HSE06 hybrid DFT predicts that Ti₄C₃O (Pm3̄m, #221) (remark: doubtful: it includes the strain energy of another functional's geometry) has an energy of mixing from TiC and TiO in the Fm-3m structure of -117.2 meV/atom.